First-principles data

HSE06//r²SCAN+rVV10 run on Cl/Si0.5Ge0.5(100)-(2×1) (one Cl per dimer atom) + 13.1 O(ads) per nm², 1.23 nm² cell (remark: a rebuilt layer, which a real surface needn't reach; one random arrangement of the alloy; r2SCAN+rVV10 missed its lab check on level shifts) finished: shift of the vacuum level from the unmodified surface (against the potential deep in the slab) = -0.18 eV
rev-vdW-DF2//r²SCAN+rVV10 run on Si(111) with a full OH monolayer on the surface Si atoms, after 0.9 nm⁻² of the OH have been replaced by Cl, 1.15 nm² cell (remark: r2SCAN+rVV10 missed its lab check on level shifts) finished: shift of the vacuum level from the unmodified surface (against the potential deep in the slab) = 0.22 eV
rev-vdW-DF2//r²SCAN+rVV10 run on 4H-SiC(000-1):H (1 ML H on the top C layer) after substitution of 1.0 H nm⁻² by Br, 0.98 nm² cell (remark: on the hexagonally stacked one of this polytype's two terraces; r2SCAN+rVV10 missed its lab check on level shifts) finished: shift of the vacuum level from the unmodified surface (against the potential deep in the slab) = 0.43 eV
HSE06//r²SCAN+rVV10 run on monolayer MoS2 with 1.4 × 10¹⁴ cm⁻² of adsorbed hydrogen, 1.40 nm² cell finished: shift of the vacuum level from the unmodified surface (against the potential deep in the slab) = -0.26 eV
RPBE//r²SCAN+rVV10 run on β-Si3N4(10-10) surface bearing 4.5 NH2 and 4.5 NH per nm², with 1.5 HF per nm² adsorbed, 1.32 nm² cell finished: shift of the vacuum level from the unmodified surface (against the potential deep in the slab) = 0.19 eV
HSE06//r²SCAN+rVV10 run on initially bare InP(110), after adsorbing 10.9 I per nm², 1.47 nm² cell (remark: a rebuilt layer, which a real surface needn't reach; r2SCAN+rVV10 missed its lab check on level shifts) finished: shift of the vacuum level from the unmodified surface (against the potential deep in the slab) = 1.35 eV
rev-vdW-DF2//r²SCAN+rVV10 run on hydroxylated MgO(111), with 13.1 bridging OH per nm², after replacing 9.8 OH per nm² by Cl, 0.92 nm² cell (remark: a rebuilt layer, which a real surface needn't reach) finished: shift of the vacuum level from the unmodified surface (against the potential deep in the slab) = 3.23 eV
rev-vdW-DF2//r²SCAN+rVV10 run on Cl-terminated Ge(100)-(2×1) (one Cl on each dimer atom) after adsorption of 1.6 O per nm², 1.28 nm² cell (remark: a rebuilt layer, which a real surface needn't reach; r2SCAN+rVV10 missed its lab check on level shifts) finished: shift of the vacuum level from the unmodified surface (against the potential deep in the slab) = 0.12 eV
rev-vdW-DF2//r²SCAN+rVV10 run on initially bare α-MoO3(010), after adsorbing 1.5 HCl per nm², 1.29 nm² cell (remark: the slab may be too thin) finished: shift of the vacuum level from the unmodified surface (against the potential deep in the slab) = -0.01 eV
RPBE//r²SCAN+rVV10 run on diamond(111), with one H on each top C atom, after adsorbing 2.3 O per nm², 0.88 nm² cell (remark: r2SCAN+rVV10 missed its lab check on level shifts) finished: shift of the vacuum level from the unmodified surface (against the potential deep in the slab) = 0.27 eV
rev-vdW-DF2//r²SCAN+rVV10 run on Al2O3 (amorphous, initially bare) after 2-for-1 substitution of Cl for O at 5.4 O sites per square nanometer, 1.11 nm² cell (remark: a rebuilt layer, which a real surface needn't reach; one patch of a glass that a learned potential made) finished: shift of the vacuum level from the unmodified surface (against the potential deep in the slab) = 1.46 eV
rev-vdW-DF2//r²SCAN+rVV10 run on originally bare rutile-type GeO2(110) slab with 1.9 O nm⁻² removed and 2 F added in place of each, 1.07 nm² cell (remark: sensitive to the slab's thickness) finished: shift of the vacuum level from the unmodified surface (against the potential deep in the slab) = 0.50 eV
r²SCAN+rVV10 run on initially uncovered monoclinic-phase WO3 (001) facet following adsorption of 3.7 HCl per square nanometre, 1.08 nm² cell finished: shift of the vacuum level from the unmodified surface (against the potential deep in the slab) = 0.48 eV
rev-vdW-DF2//r²SCAN+rVV10 run on initially bare hexagonal La2O3(0001), after adsorbing 7.5 HF per nm², 1.20 nm² cell (remark: a rebuilt layer, which a real surface needn't reach) finished: shift of the vacuum level from the unmodified surface (against the potential deep in the slab) = -2.11 eV
HSE06//r²SCAN+rVV10 run on initially bare amorphous InGaZnO4 surface at an adsorbed HBr coverage of 6.0 nm⁻², 1.16 nm² cell (remark: a rebuilt layer, which a real surface needn't reach; one patch of a glass that a learned potential made) finished: shift of the vacuum level from the unmodified surface (against the potential deep in the slab) = 0.25 eV
HSE06//r²SCAN+rVV10 run on α-quartz SiO2(0001) with 9.7 F per nm², after replacing 0.7 O per nm² by 2 F each, 1.44 nm² cell finished: shift of the vacuum level from the unmodified surface (against the potential deep in the slab) = 0.01 eV
r²SCAN+rVV10 run on initially bare Cu2O(111) surface at HBr coverage of 0.8 nm⁻², 1.24 nm² cell (remark: a rebuilt layer, which a real surface needn't reach; its electronic state is in doubt) finished: shift of the vacuum level from the unmodified surface (against the potential deep in the slab) = -0.08 eV
RPBE//r²SCAN+rVV10 run on AlN(0001) with F at three quarters of a monolayer relative to top Al, after HF adsorption of 1.0 per nm², 1.00 nm² cell (remark: a rebuilt layer, which a real surface needn't reach; the polar slab has an unscreened field) finished: shift of the vacuum level from the unmodified surface (against the potential deep in the slab) = 0.56 eV